Simulation summary

When a substitutional aluminum impurity at the germanium site (AlGe) in ordered Si₀.₅Ge₀.₅ [Iba2] (1 in 16) is calculated with GFN1-xTB (tight binding), the electronic density of states near the Fermi level (within about 0.4 eV) is 0.218 states/eV per atom.